At the r2SCAN+rVV10 shifted to the HSE06 gap level, CaSe2 in C2/c shows a long-wavelength index of refraction of 3.17, a high-frequency dielectric constant of 10.1, a refractive index at a wavelength of 589 nm of 4.12, a Δn(λ → ∞) of 1.944, an optical anisotropy Δn (589 nm) of 3.715 and a photon energy at which the direct absorption coefficient reaches 1 μm⁻¹ of 1.43 eV.